Calculated properties

compound, space group, method, net magnetization [μB/atom]
NaBC, R3m, r²SCAN+rVV10, 0.00
LiAl(CO3)2, C2/c, r²SCAN+rVV10, 0.00